{"compound": "TiSi₂O₆ glass", "system": "one CO molecule", "method": "r2SCAN+rVV10", "remark": "not checked against measurements; a learned potential made the glass", "barrier to permeation (highest point of the easiest path through the glass, relative to the free gas, median over 5 cells) [eV]": 0.92, "barrier to permeation with zero-point energy (highest point of the easiest path through the glass, relative to the free gas, median over 5 cells) [eV]": 0.98}